Simulation summary

DFT (r2SCAN) predicts that InGa2Al [Pmmm] has a hyperbolic bandwidth of 0.00 eV and an average interband ε₂ between 800 and 2500 nm of 94.
DFT (r2SCAN) predicts that Y3Ni8Al [R3m] has a hyperbolic bandwidth of 0.00 eV and an average interband ε₂ between 800 and 2500 nm of 47.